tetragonal Sr$_2$MnAlO$_6$ (P4/mmm), on the lattice of Sr2MnFeO6 by DFT-PBE → total magnetic moment per atom 0.23 μ_B/atom
AlB5N3P3 (Cm) by PET-OMAD-S+D3(BJ) (machine-learned potential) → formation enthalpy -0.38 eV/atom
marcasite-type OsSb$_2$, -1% uniaxial strain along [100] by DFT (r2SCAN) → minimum optical phonon frequency ω$_{min}$ at the Γ point (imaginary modes negative) 99.56 cm⁻¹
cubic TiSiO$_4$ (F$\bar{4}$3m) by DFT-PBE → effective mass of electrons 3.89 m₀